Simulation summary

## single Cu interstitial in low-density amorphous SiO₂, q = -1, midgap Fermi level, mean over the most stable site in each supercell
r²SCAN+rVV10 on r²SCAN geometries results
remark: not checked against measurements; the glass is a bond-switching model
E_sol (ref. bulk Cu): 4.52 eV
E_sol (ref. free Cu atom): 0.39 eV

## bare, unpassivated (0001) surface of the α polymorph of Al₂O₃, Nb atom (in Cl4Nb; bonded to 4 Cl, and to 3 O of the surface) of reacted NbCl5 (split into Cl4Nb (on Al and O) and Cl (on Al)), surface concentration Γ = 0.73 nm⁻²
HSE06 ΔSCF on r²SCAN+rVV10 geometries results
remark: its lab check passed, but had no case like this; its calibration, in a metal, may not carry over; other products may be lower; less sure, as electrons probably drifted into a level that the hole pulls down; less sure for a transition metal in a compound
binding energy E_b of the niobium 3d5/2 level with respect to the vacuum level of the surface without adsorbates (calibrated to one measured line): 212.94 eV

## beta-silicon nitride, Se_N defect, 2c Wyckoff site, 3 Si neighbors, mean distance 1.73 Å
DFT-HSE06 results
d_NN(Se–Si) at q = +2: 2.25 Å
off-centre displacement of the Se atom at charge +2: 0.01 Å
d_NN(Se–Si) at q = +1: 2.18 Å
off-centre displacement of the Se atom at charge +1: 0.02 Å
d_NN(Se–Si) at q = -1: 2.14 Å
off-centre displacement of the Se atom at charge -1: 0.31 Å

## amorphous Ta2O5 with 4.7 OH per nm², reaction C5H7O2* + H* → Hacac at a full inhibitor layer of acetylacetone (enol) (bound by Hacac + OH* → C5H7O2* + H2O; 3.1 per nm²), 1.27 nm² cell
optB88-vdW//r²SCAN+rVV10 results
remark: r2SCAN+rVV10 missed its lab check on layers' densities and losses; a higher saddle may lie on the way; one patch of a glass that a learned potential made; other bonds change too; the slab has a lower form
activation energy (E_act): 1.20 eV

## SnSe₂-on-GaSe bilayer (parallel, AbbA BcA → AbbA CaB sliding), sites labeled bottom to top, uppercase for anions and lowercase for cations, strained to the same lattice parameter
rev-vdW-DF2 results
remark: not checked against measurements; sensitive to the choice of valence shells
interlayer binding energy (in AbbA BcA stacking): 16.53 meV/Å²
sliding barrier (out of AbbA BcA stacking): 17.98 meV per unit cell
sliding barrier per area (out of AbbA BcA stacking): 1.432 meV/Å²
sliding barrier (out of AbbA CaB stacking): 12.77 meV per unit cell
peak interlayer shear stress (out of AbbA BcA stacking): 298 MPa

## monoclinic ZrO₂, space group P21/c, epitaxially strained to the (001) plane of the polar phase at -3% biaxial strain, in its own lowest-energy orientation
r²SCAN+rVV10 results
lattice angle β: 97.5 °
V per cation: 33.63 Å^3
σ_∥ (mean in-plane stress, tensile positive): -14.3 GPa

## dissociative electron attachment to gas-phase Ru(CO)(N₂) producing Ru(N₂)⁻ and CO
B2GP-PLYP-D3(BJ)//ωB97X-D3(BJ) results
remark: not checked against measurements
thermochemical reaction threshold ΔE(0 K): 1.42 eV

## polar orthorhombic (Pca21) Hf0.5Zr0.5O2 with La on 6.25% of the cation sites and Ta on 6.25% of the cation sites, stress-free, one quasi-random Hf14Zr14La2Ta2O64 cell
DFT-HSE06 results
remark: not checked against measurements
lattice constant a: 5.282 Å
lattice parameter b: 5.082 Å
c lattice parameter: 5.106 Å

## wurtzite GaN [P63mc], Mn on Ga's site, charge 0, spin 2, about C3v symmetry, nucleus: N with 1 Mn at 1.91 Å and 3 Ga at 1.97 to 1.98 Å, 1.91 Å from the atom with the most spin
DFT-HSE06 results
site-projected net spin of p character (PAW sphere): -0.088 electrons

## β-silicon carbide, Zr_C defect
G0W0 from r²SCAN + r²SCAN relaxation energies results
remark: less sure for a partly filled d or f shell; a charge may not be stable; an unsure finite-size correction; not converged with the cell's size; not checked against measurements
(4+/3+) CTL above the VBM: 0.16 eV

## gas-phase dissociative ionization e⁻ + W(NtBu)2(NMe2) → W(NtBu)2⁺ + NMe2 + 2 e⁻
B2GP-PLYP-D3(BJ)//ωB97X-D3(BJ) results
remark: not checked against measurements; spin-contaminated
thermochemical reaction threshold ΔE(0 K): 10.59 eV

## decomposition of the NH adsorbate to H and N adatoms on molybdenum (111)
r²SCAN+rVV10//rev-vdW-DF2 results
remark: the same calculation in rev-vdW-DF2 missed its lab check
reaction barrier measured from the adsorbed reactant: 0.80 eV

## NH₃ adsorbate on a clean IrO₂(110) substrate, molecular adsorption, coverage 0.83 nm⁻²
r²SCAN+rVV10 results
remark: the thin slab distorts
d_min(N_ads-Ir_surf): 2.07 Å
shortest N-H···O hydrogen bond length, from adsorbate H to acceptor O: 2.10 Å
maximum change in N–H bond length upon adsorption: 0.015 Å

## fragmentation of ScBr into scandium and bromine atoms in the vapor phase
CCSD(T)//ωB97X-D3(BJ) results
remark: not checked against measurements; includes a large, rough spin-orbit shift; a ground state's spin is unsure
0 K bond dissociation energy: 3.69 eV

## complexation equilibrium [Sn(H₂O)₅]²⁺ + H₃SiO₄⁻ ⇌ [Sn(H₃SiO₄)(H₂O)₄]⁺ + H₂O in water, ligand, in any protonation state: silicate
r²SCAN-D4/SMD//B3LYP-D4 with no outer waters results
remark: the same calculation in ωB97M-V/SMD missed its lab check; the method's mean absolute error on like measurements is 8.8 log units
log10 of the stability constant at 25 °C: 16.0

## sinoite (disilicon dinitride oxide), O_N-Hᵢ associate, charge -1, spin 1/2, about C1 symmetry, nucleus: Si with 1 O at 1.76 Å, 3 N at 1.77 to 1.82 Å and 1 Si at 2.48 Å, with the most spin
r²SCAN on HSE06 geometries results
remark: this charge is never the stable one
net unpaired spin inside the atomic Voronoi polyhedron: 0.305 electrons

## CoSi2 [Fm-3m], free-standing 0.42 nm diameter [100] nanowire, 6 atoms per repeat, as Co2Si4
PBEsol on rescaled r²SCAN geometries results
remark: not checked against measurements
per-atom excess energy E_exc vs. bulk (0 K): 1.780 eV/atom
excess energy normalized by the nominal surface area at 0 K: 2.42 J/m2

## zinc-blende SiGe [F-43m], B_Ge-P_Ge associate, chemically ordered alloy, most stable configuration at every charge state
DFT-HSE06 results
remark: not checked against measurements
change in defect formation energy at -1.5% volumetric strain under hydrostatic deformation, charge state 0: -229 meV
change in defect formation energy at +1.5% volumetric strain under hydrostatic deformation, charge state 0: 220 meV
ΔE_f at -2% biaxial strain in the (001) plane, lowest-energy defect orientation, q = 0: -406 meV
ΔE_f at +2% biaxial strain in the (001) plane, lowest-energy defect orientation, q = 0: 369 meV
change in defect formation energy at -1% strain under uniaxial stress along [110] for charge state 0, most favorable orientation: -95 meV
change in defect formation energy at +1% strain under uniaxial stress along [110] for charge state 0, most favorable orientation: 89 meV

## reaction BFBr(g) + e⁻ → BBr⁺(g) + F(g) + 2e⁻
r²SCAN-D4//ωB97X-D3(BJ) results
remark: not checked against measurements
thermochemical reaction threshold ΔE(0 K): 15.16 eV

## bare TiN(100), reaction [C4H9S]* + WCl5 → Cl* + [C4H9S]WCl4 at a full inhibitor layer of butanethiol (bound by BuSH → C4H9S* + ½ H2; 5.6 per nm²), 1.78 nm² cell, gas at 10 Pa
transition-state theory on optB88-vdW//r²SCAN+rVV10 results
remark: not checked against measurements; from a constrained structure, not a true saddle; in the adsorbed product the ligand only bridges to the surface; other bonds change too; the reference layer relaxed to a lower form; the top may be a constrained point on the way into the layer; with estimated vibrations
log10 of the net turnover frequency in s⁻¹ at 250 °C, neglecting competing reactions: -22.1
log10 of the net turnover frequency in s⁻¹ at 400 °C, neglecting competing reactions: -17.4
log10 of the net turnover frequency in s⁻¹ at 550 °C, neglecting competing reactions: -14.4

## CO₂_ads → CO_ads + O_ads on aluminum-terminated Al₃Ta(110)
RPBE//rev-vdW-DF2 results
remark: not checked against measurements
surface reaction energy ΔE, each adsorbate in its own cell: -0.73 eV

## bare copper(111), reaction [C2H5O]* + Hf(OtBu)4 → OtBu* + [C2H5O]Hf(OtBu)3 (Hf(OtBu)4 = tetrakis(tert-butoxo)hafnium) at a full inhibitor layer of ethanol (bound by EtOH → C2H5O* + ½ H2; 4.7 per nm²), 1.48 nm² periodic slab, gas held at 10 Pa
transition-state theory on optB88-vdW//r²SCAN+rVV10 results
remark: not checked against measurements; a surface atom is drawn up, over an unknown barrier; no saddle was found; the products lie above the transition state; with estimated vibrations
log10 of the net turnover frequency in s⁻¹ at 150 °C, neglecting competing reactions: -10.3
log10 of the net turnover frequency in s⁻¹ at 250 °C, neglecting competing reactions: -8.1
log10 of the net turnover frequency in s⁻¹ at 350 °C, neglecting competing reactions: -6.5

## Si-H bond breaking in Si(OH)₂F-H (etch species: OH⁻, solvent: water), plus 3 explicit H2O, etchant conc. 1 M, proceeding associatively on a path other than the lowest found
PBE0-D3(BJ)/SMD//B3LYP-D4 results
remark: this method missed its lab check
Gibbs free energy barrier at 25 °C (largest rise from the reactants or any preceding minimum): 55.3 kJ/mol

## InGaZnO₄ with an amorphous structure, In atom (bonded to 6 O; 2.42 Å from the defect) at interstitial H (charge -1; as a hydroxyl; nearest metals Zn at 2.3 Å, In at 2.4 Å, Zn at 2.4 Å, Zn at 2.5 Å and Zn at 2.8 Å)
LAK on r²SCAN geometries results
remark: such values missed their lab check, which had only other elements; a learned potential made the glass; it may ionize in a larger cell; metals trap two of the electrons, and in HSE06 such forms are almost never as stable as charge +1; includes a lasting rearrangement of the glass
quadrupole coupling constant C_Q of ¹¹⁵In: -137 MHz